Computed values

When NbTiV2Si4 in Pmmm (+2% biaxial strain in the (010) plane, other dimensions held) is calculated with PBEsol, the near-Fermi-level density of states (DOS, window half-width ≈ 0.2 eV) is 0.730 states/eV per atom and the mean in-plane stress σ∥ (positive = tensile) is 8.295 GPa.
When intermetallic Ga3Sn in Cm, monoclinic is calculated with PBEsol, the near-Fermi-level density of states (DOS, window half-width ≈ 0.2 eV) is 0.276 states/eV per atom.
When intermetallic MoRu2Al in Fm-3m, cubic is calculated with r2SCAN+rVV10, the near-Fermi-level density of states (DOS, window half-width ≈ 0.2 eV) is 0.904 states/eV per atom, the Fermi-surface average of vF is 2.575 10⁵ m/s, the Hill-averaged shear modulus GH is 99.67 GPa, the E_VRH is 266.1 GPa, the elastic stiffness constant C11 is 363.9 GPa and the elastic stiffness constant C12 is 220.5 GPa.
We ran PBEsol on ScNb3 in P2/m (-3% uniaxial strain along [100], other dimensions held) and found that its near-Fermi-level density of states (DOS, window half-width ≈ 0.2 eV) is 1.265 states/eV per atom and its uniaxial stress (+ tensile, − compressive) is -5.392 GPa.
We ran LDA on TiMoN (titanium molybdenum nitride) in I41md, tetragonal (-0.8% isotropic strain within the (001) plane) and found that its near-Fermi-level density of states (DOS, window half-width ≈ 0.2 eV) is 0.898 states/eV per atom.
We ran WC on Ni2KPBr in I4mm, tetragonal (under an applied pressure of 2 GPa) and found that its near-Fermi-level density of states (DOS, window half-width ≈ 0.2 eV) is 0.701 states/eV per atom.
We ran PBE+D3(BJ) on ZrTe2 (zirconium telluride) in P-3m1, trigonal ((0001) biaxial strain, ε∥ = +3%, ε⊥ = 0) and found that its near-Fermi-level density of states (DOS, window half-width ≈ 0.2 eV) is 0.298 states/eV per atom, its Fermi-surface average of vF is 4.482 10⁵ m/s, its strain energy Es is 13.82 meV atom⁻¹ and its mean in-plane stress σ∥ (positive = tensile) is 2.438 GPa.
We ran GFN1-xTB (tight binding) on ZrWS4 (zirconium tungsten sulfide) in P2/m, monoclinic (under an applied pressure of 0.5 GPa) (remark: doubtful: it relaxed to a cell whose proportions differ from the given one's by over 8%) and found that its near-Fermi-level density of states (DOS, window half-width ≈ 0.2 eV) is 0.905 states/eV per atom.